V_Au^{0} (site 7 of 7) in SrPtAu11 in P-1 (vs. pure elements, 26 atoms/cell) was studied in vdW-DF-cx (remark: doubtful: it includes the strain energy of another functional's geometry), where its defect formation energy equals 1.2 eV. Within HSE06 hybrid DFT, V_As^{0} (next to 4 In) in ordered In0.875Al0.125P0.5As0.5 in Cmm2 (vs. pure elements, 32 atoms/cell) (remark: doubtful: it includes the strain energy of another functional's geometry) is found to have a defect formation energy of 3.0 eV. V_Nb^{0} (11-fold site) in Nb5Ga2Sb in I4/mcm (vs. pure elements, 32 atoms/cell) was studied in HSE06 hybrid DFT (remark: doubtful: it includes the strain energy of another functional's geometry), where its defect formation energy equals 3.2 eV. V_Pd^{0} (6-fold site) in Pd5CuSe8 in I-4m2 (vs. pure elements, 28 atoms/cell) was studied in DFT (PBEsol), where its defect formation energy equals 1.8 eV.